First-principles data

hydroxylated α-cristobalite SiO2(101) (single silanols, 4.9 OH/nm²), band of the symmetric C-H stretch of CH3 bonded to Si (3 modes per cell) at the reacting site before the step O-SiMe3* + MgCp2 → O-Mg(C5H5)* + Si(C5H5)Me3 (earlier: SiMe3(NMe2) binds at O-H and loses NMe2 as HNMe2), in-plane cell area of 1.6 nm² | PBEsol | average bond length for the stretching mode: 1.104 Å